First-principles data

crystal	space group	case	method	calculated band gap [eV]
Ge2N2O	Cmc21	-	hybrid DFT (HSE06)	4.45
GaAl2N2Sb	I-4m2	-	hybrid DFT (HSE06)	0.00
RbSrH2F	P4/mmm	on the lattice of RbCaH2F	CAM-B3LYP	6.57
ordered Sn₀.₅Ge₀.₅C	Cmmm	-	HISS	2.90